Formula	System	Functional	Remark	Result
a-SiO<sub>2</sub> with a surface OH coverage of 4.1 per nm²	reaction O-H* + MoCl5 → O-MoCl4* + HCl at a full inhibitor layer of butanoic acid (bound by nPrCOOH + OH* → C4H7O2* + H2O; 3.4 per nm²), 1.45 nm² periodic slab model	r2SCAN+rVV10	an unconfirmed saddle; one patch of a glass that a learned potential made; the slab has a lower form	reacting H···Cl separation at the transition state 1.46 Å; reacting Mo···O separation at the transition state 2.06 Å; reacting O···H separation at the transition state 1.32 Å; reacting Mo···Cl separation at the transition state 2.69 Å
amorphous Al2O3 with 7.2 OH per nm²	reaction O-H* + MoO2Cl2 → O-MoO2Cl* + HCl at a full inhibitor layer of butylamine (bound by BuNH2 + OH* → C4H10N* + H2O; 3.6 per nm²), less one molecule per cell,, 1.11 nm² cell	r2SCAN+rVV10	an unconfirmed saddle; one patch of a glass that a learned potential made; the slab has a lower form	reacting H···Cl separation at the transition state 1.45 Å; reacting Mo···O separation at the transition state 1.95 Å; reacting O···H separation at the transition state 1.34 Å; reacting Mo···Cl separation at the transition state 3.01 Å
a-HfO<sub>2</sub> with a surface OH coverage of 6.7 per nm²	reaction O-H* + HfCl4 → O-HfCl3* + HCl at a full inhibitor layer of ethanol (bound by EtOH + OH* → C2H5O* + H2O; 5.9 per nm²), 1.19 nm² periodic slab model	r2SCAN+rVV10	one patch of a glass that a learned potential made	reacting H···Cl separation at the transition state 1.48 Å; reacting Hf···O separation at the transition state 2.17 Å; reacting O···H separation at the transition state 1.40 Å; reacting Hf···Cl separation at the transition state 3.47 Å
a-Si<sub>3</sub>N<sub>4</sub> with 4.3 NH<sub>2</sub>/nm² and 4.3 NH/nm²	reaction N-H* + HfCp2Cl2 → N-Hf(C5H5)2Cl* + HCl (HfCp2Cl2 = dichlorobis(cyclopentadienyl)hafnium) at a full inhibitor layer of acetic acid (bound by AcOH + NH2* → C2H3O2* + NH3; 4.3 per nm²), 1.16 nm² periodic slab model	r2SCAN+rVV10	a spectator ligand has slipped on or left its metal; one patch of a glass that a learned potential made; the slab has a lower form	reacting H···Cl separation at the transition state 1.44 Å; reacting Hf···N separation at the transition state 2.16 Å; reacting N···H separation at the transition state 1.53 Å; reacting Hf···Cl separation at the transition state 3.58 Å
a-TiO<sub>2</sub> with a surface OH coverage of 4.1 per nm²	reaction O-H* + HfCl4 → O-HfCl3* + HCl at a full inhibitor layer of 3-hexyne (bound by hexyne + H* → C6H11*; 2.7 per nm²), 1.46 nm² periodic slab model	r2SCAN+rVV10	an unconfirmed saddle; one patch of a glass that a learned potential made	reacting H···Cl separation at the transition state 1.32 Å; reacting Hf···O separation at the transition state 2.08 Å; reacting O···H separation at the transition state 1.81 Å; reacting Hf···Cl separation at the transition state 3.10 Å
Cu2O(100) with 5.6 bridging OH per nm² (a model of copper's native oxide)	reaction O-H* + HfCl4 → O-HfCl3* + HCl at a full inhibitor layer of 3-hexyne (bound by hexyne + H* → C6H11*; 2.8 per nm²), less one molecule per cell,, 1.43 nm² cell	r2SCAN+rVV10	an unconfirmed saddle; other bonds change too	reacting H···Cl separation at the transition state 1.38 Å; reacting Hf···O separation at the transition state 2.00 Å; reacting O···H separation at the transition state 1.53 Å; reacting Hf···Cl separation at the transition state 2.91 Å
hydroxylated m-ZrO<sub>2</sub>(-111) surface (4.5 bridging OH/nm²)	reaction [C4H8O]H* + HfCl4 → [C4H8O]HfCl3* + HCl at a full inhibitor layer of butanal (bound by butanal + H* → C4H9O*; 3.0 per nm²), less one molecule per cell,, 1.33 nm² periodic slab model	r2SCAN+rVV10	an unconfirmed saddle	reacting H···Cl separation at the transition state 1.29 Å; reacting Hf···O separation at the transition state 2.03 Å; reacting O···H separation at the transition state 2.12 Å; reacting Hf···Cl separation at the transition state 4.15 Å
bare TiN(100)	reaction [C4H10O3Si]H* + MoCl5 → [C4H10O3Si]MoCl4* + HCl at a full inhibitor layer of butyltrihydroxysilane (bound by Si(nBu)(OH)3 → SiC4H11O3* + ½ H2; 5.6 per nm²), less one molecule per cell,, 1.78 nm² cell	r2SCAN+rVV10	-	reacting H···Cl separation at the transition state 1.56 Å; reacting Mo···O separation at the transition state 2.12 Å; reacting O···H separation at the transition state 1.18 Å; reacting Mo···Cl separation at the transition state 3.35 Å
a-Ta<sub>2</sub>O<sub>5</sub> with a surface OH coverage of 4.7 per nm²	reaction O-H* + MoO2Cl2 → O-MoO2Cl* + HCl at a full inhibitor layer of trimethoxy(propyl)silane (bound by Si(nPr)(OMe)3 + H* → SiC5H13O2* + CH4O; 1.6 per nm²), 1.27 nm² periodic slab model	r2SCAN+rVV10	one patch of a glass that a learned potential made; the slab has a lower form	reacting H···Cl separation at the transition state 1.64 Å; reacting Mo···O separation at the transition state 1.97 Å; reacting O···H separation at the transition state 1.12 Å; reacting Mo···Cl separation at the transition state 3.16 Å